## K₃Na₆As₂P [Immm, #71], (010) in-plane biaxial strain of -3%
r2SCAN results
lowest optical phonon frequency at Γ (imaginary shown as negative): 70.45 cm⁻¹

## Mo₆AlGe [Pm-3, #200]
MACE-MPA-0 (machine-learned potential) results
lowest optical phonon frequency at Γ (imaginary shown as negative): 121.6 cm⁻¹

## CoGe₂ [Cmce, #64], (001) in-plane biaxial strain of -0.75%
PET-OMat-S (machine-learned potential) results
lowest optical phonon frequency at Γ (imaginary shown as negative): 108.9 cm⁻¹

## NiPdSn [I4/mmm, #139]
MACE-MPA-0 (machine-learned potential) results
lowest optical phonon frequency at Γ (imaginary shown as negative): 67.36 cm⁻¹

## SnO [Pmn2₁, #31], (001) in-plane biaxial strain of -1%
rVV10 results
lowest optical phonon frequency at Γ (imaginary shown as negative): 94.48 cm⁻¹

## Na₂CuTaS₄ [I-42m, #121]
HSEsol results
lowest optical phonon frequency at Γ (imaginary shown as negative): 63.18 cm⁻¹

## HSbS2 [C2/m], +2.4% biaxial strain in the (010) plane
HSE06+D3(BJ) results
lowest optical phonon frequency at Γ (imaginary shown as negative): -43.61 cm⁻¹

## Fe7Pt [Im-3m]
EAM (force field) results
lowest optical phonon frequency at Γ (imaginary shown as negative): 102.6 cm⁻¹

## Sr₉Te₂Se [C2/m, #12], constrained to the Ba₉Te₂Se lattice
PBEsol results
lowest optical phonon frequency at Γ (imaginary shown as negative): 25.26 cm⁻¹

## PtSTe [F-43m]
PET-OMat-S (machine-learned potential) results
lowest optical phonon frequency at Γ (imaginary shown as negative): 70.96 cm⁻¹

## CuGa3P2Te2 [P-4m2]
SG4 results
lowest optical phonon frequency at Γ (imaginary shown as negative): 46.72 cm⁻¹

## BaGa2As2 [R-3m]
r2SCAN results
lowest optical phonon frequency at Γ (imaginary shown as negative): 73.21 cm⁻¹

## Sn₂Pb₃Se₂Te₃ [R3m, #160], -2.4% [1-100] uniaxial strain
PBEsol results
lowest optical phonon frequency at Γ (imaginary shown as negative): 33.87 cm⁻¹

## YRe₂Ga₂C [P4/mmm, #123], constrained to the YMn₂Ga₂C lattice
HISS results
lowest optical phonon frequency at Γ (imaginary shown as negative): 71.62 cm⁻¹

## Ga2Si2O7 [C2/m]
SevenNet-0 (machine-learned potential) results
lowest optical phonon frequency at Γ (imaginary shown as negative): 79.94 cm⁻¹

## LiScTe₂ [R-3m, #166]
LDA results
lowest optical phonon frequency at Γ (imaginary shown as negative): 96.99 cm⁻¹

## LiYOSe [R3m, #160]
SevenNet-0+D3(BJ) (machine-learned potential) results
remark: doubtful: it relaxed to a cell whose proportions differ from the given one's by over 8%
lowest optical phonon frequency at Γ (imaginary shown as negative): 115.0 cm⁻¹

## SrCaAg₂ [P4/mmm, #123]
PET-OMAD-S (machine-learned potential) results
lowest optical phonon frequency at Γ (imaginary shown as negative): 66.36 cm⁻¹

## IrRhCdPb [F-43m, #216], constrained to the IrRhCdGa lattice
HSE06 results
lowest optical phonon frequency at Γ (imaginary shown as negative): 156.2 cm⁻¹

## RhPt₅ [Cmmm, #65], (010) in-plane biaxial strain of +1.5%
r2SCAN results
lowest optical phonon frequency at Γ (imaginary shown as negative): 105.0 cm⁻¹

## Rb2PdH6 [Fm-3m]
LDA results
lowest optical phonon frequency at Γ (imaginary shown as negative): 80.66 cm⁻¹
average high-frequency dielectric constant: 3.005
long-wavelength index of refraction (isotropic average): 1.733
double refraction (ne − no): 0.000

## Cu₂Tl₂Se₃S [C2, #5], external pressure of 4 GPa
SevenNet-l3i5 (machine-learned potential) results
lowest optical phonon frequency at Γ (imaginary shown as negative): 37.45 cm⁻¹

## GaAl₃N₄ [P3m1, #156], +1.2% [0001] uniaxial strain
PBEsol results
lowest optical phonon frequency at Γ (imaginary shown as negative): 129.1 cm⁻¹
average κL at 300 K: 141.5 W/(m K)
κph(300 K) perpendicular to the c axis: 173.8 W/(m K)
c-axis κ_lat at 300 K: 76.89 W/(m K)
mean κ_lat of the monoisotopic crystal at T = 300 K: 146.6 W/(m K)

## In4AsSb3 [P3m1]
PBEsol results
lowest optical phonon frequency at Γ (imaginary shown as negative): 27.10 cm⁻¹

## W4CuGa [I422]
MACE-MPA-0 (machine-learned potential) results
lowest optical phonon frequency at Γ (imaginary shown as negative): 76.99 cm⁻¹

## tetragonal zircon BiVO₄ [I4₁/amd, #141], +1.6% [100] uniaxial strain
r2SCAN results
lowest optical phonon frequency at Γ (imaginary shown as negative): 46.41 cm⁻¹

## Sn₄PbSi₃ [R3m, #160]
PBEsol results
lowest optical phonon frequency at Γ (imaginary shown as negative): 27.83 cm⁻¹

## In₂GaAlP₃Sb [Cm, #8], +2% (001) biaxial strain, out-of-plane dimension fixed
PBEsol results
lowest optical phonon frequency at Γ (imaginary shown as negative): 59.38 cm⁻¹

## Ti₅S₂Se₆Te₂ [P3m1, #156]
rVV10 results
lowest optical phonon frequency at Γ (imaginary shown as negative): 15.43 cm⁻¹

## CdGaAlSeS₂Te [P1, #1]
r2SCAN results
lowest optical phonon frequency at Γ (imaginary shown as negative): 59.80 cm⁻¹
average high-frequency dielectric constant: 6.002
long-wavelength index of refraction (isotropic average): 2.450

## WNbSi₂ [P4mm, #99]
PBEsol results
lowest optical phonon frequency at Γ (imaginary shown as negative): 162.5 cm⁻¹
300 K lattice-scattering resistivity in the basal plane: 21.18 μΩ-cm
e-ph resistivity at 300 K (I ∥ c): 89.78 μΩ-cm
electron-phonon mass enhancement parameter λ: 0.561
electron mean free path λ (300 K): 6.000 nm

## K₂SnGeTe₄ [Fmm2, #42]
r2SCAN results
lowest optical phonon frequency at Γ (imaginary shown as negative): 16.48 cm⁻¹